Computed values

rock-salt TiN [Fm-3m], (001) surface, 12.6 Å film / vdW-DF / average DOS within approximately ±0.2 eV of the Fermi level 0.358 states/eV per atom
(110)-oriented Fe₂CoPd surface [P4/mmm], 3.9 Å slab / PBE / average DOS within approximately ±0.2 eV of the Fermi level 0.859 states/eV per atom / spin polarisation in the vicinity of the Fermi level -62.50 % / maximum site-projected spin moment 2.933 Bohr magnetons